Computed values

Q: What does LAK on r²SCAN geometries give for a Zn atom (bonded to 4 O; 2.54 Å from the defect) at interstitial H (charge +1; as a hydroxyl; nearest metals Zn at 2.4 Å, Zn at 2.5 Å, In at 2.7 Å, Ga at 2.7 Å and Zn at 2.8 Å) in amorphous InGaZnO4 quenched at 3 K/ps (remark: such values missed their lab check; a learned potential made the glass; includes a lasting rearrangement of the glass)?
A: The ⁶⁷Zn C_Q is -16.2 MHz.